Calculated properties

Cu2CdSiS2Se2 (space group C2)
functional: MACE-MPA-0 (machine-learned potential)
formation energy from the elements: -0.45 eV per atom

Mg4SnZnO6 (space group P-3m1, no. 164)
functional: DFT (PBEsol)
remark: without LO-TO splitting
highest Γ-point phonon frequency: 631 1/cm

NaIrF6 (space group R-3)
functional: BLYP+SOC
total magnetic moment per atom: 0.16 μ_B/atom

SrIn2P2 (space group R-3m)
functional: HSE06 hybrid DFT
calculated VBM–CBM gap: 0.86 eV

SiS (space group Cmc21, no. 36), (010) plane strained biaxially by +3%, remaining dimensions unchanged
functional: HSE06+D3(BJ)
remark: without LO-TO splitting
highest Γ-point phonon frequency: 589 1/cm

Ti3MnFe2 (space group P4/mmm), at 2 GPa
functional: r2SCAN meta-GGA
lowest zone-center optical phonon frequency (negative if imaginary): 132.7 1/cm

LuSc3N4 (space group P4/mmm, no. 123)
functional: HSE06 hybrid DFT
remark: doubtful: it includes the strain energy of another functional's geometry
formation energy from the elements: -2.04 eV per atom

Cs2Ag2HfSeS3 (space group P1, no. 1)
functional: DFT (PBEsol)
isotropic shear modulus μ (Hill approximation): 14.74 GPa
polycrystalline Young's modulus (Hill): 37.20 GPa
maximum phonon frequency at Γ (simulation cell): 358.8 1/cm
enthalpy of mixing ΔH_mix from the C222 end members Cs2Ag2HfSe4 and Cs2Ag2HfS4: 0.751 meV atom⁻¹
Hill-averaged Poisson ratio: 0.262
longitudinal acoustic velocity (polycrystalline average): 2.907 km s⁻¹

CuGeF6 (space group P-1)
functional: GW (G₀W₀@HSE06)
calculated VBM–CBM gap: 8.59 eV

TiWAlC (space group P-3m1)
functional: PET-MAD-S 1.6 (machine-learned potential)
lowest zone-center optical phonon frequency (negative if imaginary): 84.73 1/cm

B2CSe (space group I-42d, no. 122), at the lattice parameters of B2CS
functional: HSEsol
calculated VBM–CBM gap: 1.43 eV

TiTa2V3N6 (space group P3m1, no. 156)
functional: optPBE-vdW
formation energy from the elements: -1.28 eV per atom

NaGeO6I (space group P312, no. 149)
functional: sX-LDA
calculated VBM–CBM gap: 5.27 eV

InGaAl2Sb4 (space group P-42m, no. 111)
functional: PET-OMat-S+D3(BJ) (machine-learned potential)
B_0: 48 GPa

AgInSTe (space group Cc)
functional: r2SCAN meta-GGA
calculated min. direct gap: 0.647 eV

ZrAuAg2 (space group I-4m2, no. 119)
functional: HSE06 hybrid DFT
calculated VBM–CBM gap: 0.00 eV

BaSrCaFeO6 (space group F-43m, no. 216)
functional: DFT-LDA
calculated VBM–CBM gap: 0.00 eV

PbInFeF6 (space group P3m1, no. 156)
functional: DFT (PBEsol)
remark: doubtful: the cell is unstable against strain in DFT
C11: 53.91 GPa
C12: 23.45 GPa
C13: 7.76 GPa
C33: 30.54 GPa
C44: -287.2 GPa

1T-PdSe2, [0001]–[1-100] shear strain: +1.5%
functional: HISS
density of states N(E) averaged over approximately E_F ± 0.2 eV: 0.257 states/eV per atom
mean carrier speed at the Fermi energy: 4.515 10⁵ m/s
strain-induced change in total energy: 0.327 meV atom⁻¹
σ_shear: 0.397 GPa

Li2MgSnSe4 (space group I-4)
functional: r2SCAN meta-GGA
hole conductivity effective mass (directional harmonic mean): 0.603 m₀

Bi2Pd (space group I4/mmm)
functional: MACE-MPA-0 (machine-learned potential)
formation energy from the elements: -0.23 eV per atom

fcc Ir (space group Fm-3m, no. 225), uniaxial [110] strain of +0.8%
functional: HSE06 hybrid DFT
density of states N(E) averaged over approximately E_F ± 0.2 eV: 0.725 states/eV per atom
mean carrier speed at the Fermi energy: 9.502 10⁵ m/s

NaMgBi (space group R-3m, no. 166)
functional: r2SCAN meta-GGA
average κ_L at 300 K: 3.662 W m⁻¹ K⁻¹
lattice thermal conductivity κ_⊥ (normal to c) at 300 K: 4.197 W m⁻¹ K⁻¹
c-axis lattice thermal conductivity at 300 K: 2.591 W m⁻¹ K⁻¹
Tr(κ_L)/3 at 300 K with zero isotopic mass variance: 3.675 W m⁻¹ K⁻¹

CoGe2 (space group Cmce)
functional: DFT (PBEsol)
volume per atom: 14.0 Å³ per atom